Calculated properties

compound & space group & theory & result \\
\hline
Y$_6$Ge$_3$Se$_2$S & C2/m & DFT (r2SCAN) & yttrium 4d occupation number per atom 1.9; germanium 4s occupation number per atom 1.4; centre of gravity of the occupied Ge 4s states with respect to the Fermi energy -7.83 eV; germanium 4p occupation number per atom 3.3; centre of gravity of the occupied Ge 4p states with respect to the Fermi energy -1.38 eV; selenium 4p occupation number per atom 4.7 \\
vanadium gallium silicide (V$_6$GaSi) & Amm2 & DFT (r2SCAN) & silicon 3p occupation number per atom 3.2; centre of gravity of the occupied Si 3p states with respect to the Fermi energy -3.76 eV \\
Ba$_4$Ge$_5$Si$_2$ & P2/m & DFT (r2SCAN) & barium 5p occupation number per atom 6.0; centre of gravity of the occupied Ba 5p states with respect to the Fermi energy -13.87 eV; germanium 4s occupation number per atom 1.6; centre of gravity of the occupied Ge 4s states with respect to the Fermi energy -8.20 eV; germanium 4p occupation number per atom 3.2; centre of gravity of the occupied Ge 4p states with respect to the Fermi energy -2.46 eV \\
Ca2Cu3AgAs4 & P-4m2 & DFT (r2SCAN) & arsenic 4p occupation number per atom 4.2; centre of gravity of the occupied As 4p states with respect to the Fermi energy -3.48 eV \\
Cs2AgPdF6 & Fm-3m & DFT (r2SCAN) & cesium 5p occupation number per atom 5.9; centre of gravity of the occupied Cs 5p states with respect to the Fermi energy -6.89 eV; silver 4d occupation number per atom 9.7; centre of gravity of the occupied Ag 4d states with respect to the Fermi energy -2.28 eV; palladium 4d occupation number per atom 8.1; centre of gravity of the occupied Pd 4d states with respect to the Fermi energy -3.00 eV \\
CaScAs & I4/mmm & DFT (r2SCAN) & scandium 3d occupation number per atom 1.9; centre of gravity of the occupied Sc 3d states with respect to the Fermi energy -1.70 eV; arsenic 4s occupation number per atom 1.7; centre of gravity of the occupied As 4s states with respect to the Fermi energy -11.49 eV; arsenic 4p occupation number per atom 4.6; centre of gravity of the occupied As 4p states with respect to the Fermi energy -3.46 eV \\
intermetallic MgPt$_6$Sn & P4/mmm & DFT (r2SCAN) & platinum 5d occupation number per atom 9.0; centre of gravity of the occupied Pt 5d states with respect to the Fermi energy -3.30 eV; tin 5s occupation number per atom 1.5; centre of gravity of the occupied Sn 5s states with respect to the Fermi energy -7.72 eV; tin 5p occupation number per atom 2.5; centre of gravity of the occupied Sn 5p states with respect to the Fermi energy -5.20 eV \\
Lu$_2$(CN$_2$)$_3$ & R$\bar{3}$c & DFT (r2SCAN) & lutetium 5d occupation number per atom 1.3; normalized first moment of the occupied Lu 5d projected density of states about the VBM -3.71 eV; lutetium 4f occupation number per atom 14; normalized first moment of the occupied Lu 4f projected density of states about the VBM -2.63 eV; carbon 2p occupation number per atom 1.9; normalized first moment of the occupied C 2p projected density of states about the VBM -4.55 eV \\
Cs3RbK2I6 & C2/m & r²SCAN+rVV10 & iodine 5p occupation number per atom 5.8; normalized first moment of the occupied I 5p projected density of states about the VBM -0.44 eV \\
intermetallic Sc$_2$Pd$_3$Sn$_2$ & R3m & DFT (r2SCAN) & scandium 3d occupation number per atom 1.7; centre of gravity of the occupied Sc 3d states with respect to the Fermi energy -2.28 eV; palladium 4d occupation number per atom 9.3; centre of gravity of the occupied Pd 4d states with respect to the Fermi energy -3.55 eV; tin 5s occupation number per atom 1.4; centre of gravity of the occupied Sn 5s states with respect to the Fermi energy -7.83 eV \\
ordered TiGe$_{0.5}$Si$_{1.5}$ & C222$_1$ & DFT (r2SCAN) & silicon 3p occupation number per atom 2.8; centre of gravity of the occupied Si 3p states with respect to the Fermi energy -3.94 eV \\
ZrNbCu2Sn4 & P4mm & DFT (r2SCAN) & zirconium 4d occupation number per atom 3.3; centre of gravity of the occupied Zr 4d states with respect to the Fermi energy -2.07 eV; niobium 4d occupation number per atom 4.5; centre of gravity of the occupied Nb 4d states with respect to the Fermi energy -2.14 eV; copper 3d occupation number per atom 9.7; centre of gravity of the occupied Cu 3d states with respect to the Fermi energy -3.34 eV \\
cerium zinc germanide (CeZnGe) & P6$_3$/mmc & DFT (r2SCAN) & germanium 4s occupation number per atom 1.4; centre of gravity of the occupied Ge 4s states with respect to the Fermi energy -8.69 eV; germanium 4p occupation number per atom 3.4; centre of gravity of the occupied Ge 4p states with respect to the Fermi energy -2.36 eV \\
CsMg(NH)(NH2) & Pnma & DFT (r2SCAN) & cesium 5p occupation number per atom 5.9; normalized first moment of the occupied Cs 5p projected density of states about the VBM -8.57 eV; nitrogen 2p occupation number per atom 4.7; normalized first moment of the occupied N 2p projected density of states about the VBM -2.41 eV; hydrogen 1s occupation number per atom 0.4; normalized first moment of the occupied H 1s projected density of states about the VBM -5.85 eV \\
lanthanum aluminum germanide (La$_4$AlGe$_3$) & Pmm2 & DFT (r2SCAN) & lanthanum 5d occupation number per atom 2.1; centre of gravity of the occupied La 5d states with respect to the Fermi energy -1.66 eV; lanthanum 4f occupation number per atom 0.1; centre of gravity of the occupied La 4f states with respect to the Fermi energy -1.45 eV; aluminum 3p occupation number per atom 2.1; centre of gravity of the occupied Al 3p states with respect to the Fermi energy -1.83 eV \\
copper indium fluoride (CuInF$_5$) & C2/c & r²SCAN+U & copper 3d occupation number per atom 9.1; normalized first moment of the occupied Cu 3d projected density of states about the VBM -2.65 eV; indium 5s occupation number per atom 0.4; normalized first moment of the occupied In 5s projected density of states about the VBM -5.40 eV; indium 5p occupation number per atom 0.5; normalized first moment of the occupied In 5p projected density of states about the VBM -3.54 eV \\
Ni$_2$Fe$_3$P$_6$TeO$_{24}$ & R3 & r²SCAN+U & nickel 3d occupation number per atom 8.2; normalized first moment of the occupied Ni 3d projected density of states about the VBM -3.61 eV; iron 3d occupation number per atom 5.6; normalized first moment of the occupied Fe 3d projected density of states about the VBM -6.38 eV; phosphorus 3p occupation number per atom 1.0; normalized first moment of the occupied P 3p projected density of states about the VBM -5.91 eV \\
intermetallic RuPt$_5$ & C2/m & DFT (r2SCAN) & ruthenium 4d occupation number per atom 7.1; centre of gravity of the occupied Ru 4d states with respect to the Fermi energy -2.96 eV; platinum 5d occupation number per atom 8.9; centre of gravity of the occupied Pt 5d states with respect to the Fermi energy -3.62 eV \\
C$_6$H$_5$N$_2$Cl & P$\bar{1}$ & r²SCAN+rVV10 & chlorine 3p occupation number per atom 5.7; normalized first moment of the occupied Cl 3p projected density of states about the VBM -0.26 eV \\
C$_8$H$_8$Br$_2$Pt & P2$_1$/c & r²SCAN+rVV10 & platinum 5d occupation number per atom 8.4; normalized first moment of the occupied Pt 5d projected density of states about the VBM -2.69 eV; carbon 2p occupation number per atom 3.1; hydrogen 1s occupation number per atom 0.7; normalized first moment of the occupied H 1s projected density of states about the VBM -5.86 eV; bromine 4p occupation number per atom 5.4 \\
Ni$_5$(SeO$_3$)$_4$Cl$_2$ & P$\bar{1}$ & r²SCAN+U & nickel 3d occupation number per atom 8.2; normalized first moment of the occupied Ni 3d projected density of states about the VBM -2.74 eV; selenium 4p occupation number per atom 2.1; normalized first moment of the occupied Se 4p projected density of states about the VBM -5.15 eV; chlorine 3p occupation number per atom 5.6; normalized first moment of the occupied Cl 3p projected density of states about the VBM -1.63 eV \\
intermetallic CaLaSn$_2$ & Amm2 & DFT (r2SCAN) & lanthanum 5d occupation number per atom 2.3; centre of gravity of the occupied La 5d states with respect to the Fermi energy -1.84 eV; lanthanum 4f occupation number per atom 0.1; centre of gravity of the occupied La 4f states with respect to the Fermi energy -1.48 eV; tin 5s occupation number per atom 1.5; centre of gravity of the occupied Sn 5s states with respect to the Fermi energy -7.41 eV \\
intermetallic ZrTi$_2$Ga$_2$ & P4/mbm & DFT (r2SCAN) & gallium 4p occupation number per atom 2.5; centre of gravity of the occupied Ga 4p states with respect to the Fermi energy -2.54 eV \\
C$_{16}$H$_{12}$N$_8$PdPtS$_4$ & C2/m & r²SCAN+rVV10 & palladium 4d occupation number per atom 8.9; normalized first moment of the occupied Pd 4d projected density of states about the VBM -3.14 eV; platinum 5d occupation number per atom 8.5; normalized first moment of the occupied Pt 5d projected density of states about the VBM -5.05 eV; carbon 2p occupation number per atom 2.6; normalized first moment of the occupied C 2p projected density of states about the VBM -6.78 eV \\